Simulation summary

formula, space group, theory, result
RbBeCl3, C2/m, r2SCAN+rVV10, rubidium 4p occupation number per atom 6.0; occupied Rb 4p band centre relative to the VBM -8.31 eV; chlorine 3p occupation number per atom 5.5; occupied Cl 3p band centre relative to the VBM -1.29 eV
TiC2N6H12F6, C2/m, r2SCAN+rVV10, average atomic basin volume of titanium from Bader analysis 6.4 Å³; average atomic basin volume of carbon from Bader analysis 4.2 Å³; average atomic basin volume of nitrogen from Bader analysis 16.2 Å³; average atomic basin volume of hydrogen from Bader analysis 2.6 Å³; average atomic basin volume of fluorine from Bader analysis 15.3 Å³
La2RhTe, R-3m, r2SCAN+rVV10, calculated band gap with SOC 0.00 eV
BaPaBr6, C2/m, r2SCAN+rVV10, energy above the ground-state hull 57 meV atom⁻¹; cohesive energy per atom 4.20 eV/atom; ρ_calc 4.59 g/cm^3; ΔEf with SOC -1.953 eV/atom
LiSr2Be(B2O5)(BO3), P2_1/c, DFT (r2SCAN), formation energy -2.9 eV/atom
Ba2Mg2As3, C2/m, r2SCAN+rVV10, incompressibility 47 GPa
Nb10Si3B3, Fmm2, DFT (r2SCAN), lightness in the CIE L*a*b* color space 77; CIELAB red-green coordinate a* 0.00; CIELAB yellow-blue coordinate b* 3; CIELAB chroma C* 3
Ra2ZnF6, I4/mmm, DFT (r2SCAN), Bader partial charge averaged over Ra sites 1.76 e; Bader partial charge averaged over Zn sites 1.49 e; Bader partial charge averaged over F sites -0.83 e
Rb3TlV2Cl9, C2/m, r2SCAN+U+rVV10, me* (DOS) 11 m_e; effective density of states for electrons at T = 300 K 9.5e+20 per cm³; energy separation to the next conduction band of the same spin 1.90 eV; mh* (DOS) 15 m_e; hole effective density of states (Nv) at 300 K 1.4e+21 per cm³; energy separation to the next valence band of the same spin 0.48 eV
CsTaI6, C2/c, r2SCAN + SOC, valence-band spin splitting 0.00 meV; spin-splitting parameter α of the valence band 0.00 eV Å; conduction band spin-splitting energy 0.00 meV; spin-splitting coefficient α for conduction electrons 0.00 eV Å
V4AlSn, Cmmm, DFT (r2SCAN), DOS at the Fermi level 0.82 per eV per atom
YAg2SnS4, P2/m, DFT (r2SCAN), Vzz(Y) 2.42 ×10²¹ V/m²; asymmetry parameter of the electric field gradient at Y 0.25; Vzz(Sn) 1.75 ×10²¹ V/m²; asymmetry parameter of the electric field gradient at Sn 0.73
La2AuZn2, C2/m, DFT (r2SCAN), elastic stiffness constant C44 24.7 GPa; elastic stiffness constant C55 14.2 GPa; elastic stiffness constant C66 15.0 GPa; elastic stiffness constant C15 2.0 GPa; elastic stiffness constant C25 5.8 GPa; elastic stiffness constant C35 4.1 GPa
La3Ni2In4, C2/m, DFT (r2SCAN), average interband ε₂ between 800 and 2500 nm 34
Cs2RbYBr6, P21/c, r2SCAN + SOC, valence-band spin splitting 0.00 meV; spin-splitting parameter α of the valence band 0.00 eV Å; conduction band spin-splitting energy 0.00 meV; spin-splitting coefficient α for conduction electrons 0.00 eV Å
V3Rh3Ir2, Immm, DFT (r2SCAN), imaginary part of the interband dielectric function at 0.5 eV 92; imaginary part of the interband dielectric function at 0.75 eV 61; imaginary part of the interband dielectric function at 1 eV 56; imaginary part of the interband dielectric function at 1.25 eV 49; imaginary part of the interband dielectric function at 1.5 eV 50; imaginary part of the interband dielectric function at 2 eV 48